Ca2PdAuAs2 (P-6m2) / r2SCAN / average Bader volume of Ca: 14.0 Å³ / average Bader volume of Pd: 24.1 Å³ / average Bader volume of Au: 27.0 Å³ / average Bader volume of As: 26.4 Å³
LiAg5Br8 (I-4) / r2SCAN+rVV10 / average Bader volume of Li: 4.0 Å³ / average Bader volume of Ag: 18.9 Å³ / average Bader volume of Br: 31.4 Å³
Sc4MgRh5 (P4/mmm) / r2SCAN / average Bader volume of Sc: 10.0 Å³ / average Bader volume of Mg: 5.4 Å³ / average Bader volume of Rh: 23.3 Å³
V3W3Al (P-1) / r2SCAN / average Bader volume of V: 11.6 Å³ / average Bader volume of W: 19.3 Å³ / average Bader volume of Al: 9.8 Å³
BaMg4Sn3 (P4/mmm) / r2SCAN / average Bader volume of Ba: 29.8 Å³ / average Bader volume of Mg: 8.4 Å³ / average Bader volume of Sn: 53.6 Å³
Zr3CrAl3Ge2 (P-62m) / r2SCAN / average Bader volume of Zr: 15.8 Å³ / average Bader volume of Cr: 20.6 Å³ / average Bader volume of Al: 12.4 Å³ / average Bader volume of Ge: 26.0 Å³
La2MgCSb (P4/mmm) / r2SCAN / average Bader volume of La: 23.7 Å³ / average Bader volume of Mg: 8.6 Å³ / average Bader volume of C: 23.1 Å³ / average Bader volume of Sb: 45.2 Å³
Ba7Nb3O15 (P1) / r2SCAN / average Bader volume of Ba: 23.6 Å³ / average Bader volume of Nb: 9.4 Å³ / average Bader volume of O: 14.9 Å³
CaAl2F8 (C2/c) / r2SCAN / average Bader volume of Ca: 11.7 Å³ / average Bader volume of Al: 3.1 Å³ / average Bader volume of F: 14.5 Å³
GdMn2Ge2 (I4/mmm) / r2SCAN / average Bader volume of Gd: 18.3 Å³ / average Bader volume of Mn: 14.1 Å³ / average Bader volume of Ge: 22.6 Å³
Au(H5O2)(NO3)4·H2O (C2/c) / r2SCAN+rVV10 / average Bader volume of Au: 16.3 Å³ / average Bader volume of N: 5.4 Å³ / average Bader volume of H: 1.6 Å³ / average Bader volume of O: 14.6 Å³
Sc4BiSb2Te (P2/m) / r2SCAN+rVV10 / average Bader volume of Sc: 12.4 Å³ / average Bader volume of Bi: 39.7 Å³ / average Bader volume of Sb: 38.4 Å³ / average Bader volume of Te: 38.4 Å³
K7Pt4(CN)16·6H2O (P-1) / r2SCAN+rVV10 / average Bader volume of K: 20.6 Å³ / average Bader volume of Pt: 16.4 Å³ / average Bader volume of C: 9.8 Å³ / average Bader volume of O: 20.0 Å³ / average Bader volume of N: 21.7 Å³ / average Bader volume of H: 2.2 Å³
C28H30N4O4 (P-1) / r2SCAN+rVV10 / average Bader volume of C: 9.6 Å³ / average Bader volume of H: 6.1 Å³ / average Bader volume of O: 16.1 Å³ / average Bader volume of N: 14.7 Å³
Fe2RhGe (F-43m) / r2SCAN / average Bader volume of Fe: 10.8 Å³ / average Bader volume of Rh: 15.9 Å³ / average Bader volume of Ge: 13.3 Å³
Y6Bi2As3Te (C2/m) / r2SCAN+rVV10 / average Bader volume of Y: 16.4 Å³ / average Bader volume of Bi: 42.0 Å³ / average Bader volume of As: 34.9 Å³ / average Bader volume of Te: 40.2 Å³
CmTaO4 (P2/c) / r2SCAN / ⟨V_Bader⟩(Cm): 16.3 Å³ / average Bader volume of Ta: 9.6 Å³ / average Bader volume of O: 13.2 Å³
Mg3Ir2Si (Fd-3m) / r2SCAN / average Bader volume of Mg: 6.5 Å³ / average Bader volume of Ir: 32.9 Å³ / average Bader volume of Si: 11.9 Å³
SrPdPtGe2 (I-4m2) / r2SCAN / average Bader volume of Sr: 18.1 Å³ / average Bader volume of Pd: 20.2 Å³ / average Bader volume of Pt: 23.8 Å³ / average Bader volume of Ge: 18.9 Å³
MgInCr4Se8 (F-43m) / r2SCAN / average Bader volume of Mg: 7.0 Å³ / average Bader volume of In: 22.2 Å³ / average Bader volume of Cr: 11.2 Å³ / average Bader volume of Se: 30.3 Å³
Cd2IBr3 (C2/m) / r2SCAN+rVV10 / average Bader volume of Cd: 17.3 Å³ / average Bader volume of I: 41.9 Å³ / average Bader volume of Br: 35.7 Å³
YTa3O9 (P21/m) / r2SCAN / average Bader volume of Y: 12.3 Å³ / average Bader volume of Ta: 9.1 Å³ / average Bader volume of O: 13.5 Å³
Fe3Ni (P4/mmm) / r2SCAN / average Bader volume of Fe: 11.3 Å³ / average Bader volume of Ni: 12.3 Å³
TiCuAu4 (Pmmm) / r2SCAN / average Bader volume of Ti: 10.0 Å³ / average Bader volume of Cu: 11.5 Å³ / average Bader volume of Au: 19.2 Å³
YPtAl (Pnma) / r2SCAN / average Bader volume of Y: 15.1 Å³ / average Bader volume of Pt: 34.2 Å³ / average Bader volume of Al: 9.5 Å³
ordered Cs0.5K1.5TlCl3 (C2/m) / r2SCAN+rVV10 / average Bader volume of Cs: 37.4 Å³ / average Bader volume of K: 21.5 Å³ / average Bader volume of Tl: 33.5 Å³ / average Bader volume of Cl: 37.0 Å³
SrIrPdAl2 (P4/nmm) / r2SCAN / average Bader volume of Sr: 17.6 Å³ / average Bader volume of Ir: 36.8 Å³ / average Bader volume of Pd: 26.0 Å³ / average Bader volume of Al: 8.3 Å³
CaMg2Ga2 (I4/mmm) / r2SCAN / average Bader volume of Ca: 15.8 Å³ / average Bader volume of Mg: 8.4 Å³ / average Bader volume of Ga: 40.0 Å³
CsYZnSe3 (Cmcm) / r2SCAN+rVV10 / average Bader volume of Cs: 37.4 Å³ / average Bader volume of Y: 14.9 Å³ / average Bader volume of Zn: 14.3 Å³ / average Bader volume of Se: 37.0 Å³
GdMn4Al8 (I4/mmm) / r2SCAN / average Bader volume of Gd: 17.8 Å³ / average Bader volume of Mn: 17.5 Å³ / average Bader volume of Al: 14.5 Å³
Zr4Co7Ge6 (Im-3m) / r2SCAN / average Bader volume of Zr: 13.0 Å³ / average Bader volume of Co: 13.0 Å³ / average Bader volume of Ge: 16.5 Å³
SrLaAu2 (P4/mmm) / r2SCAN / average Bader volume of Sr: 18.7 Å³ / average Bader volume of La: 23.3 Å³ / average Bader volume of Au: 32.9 Å³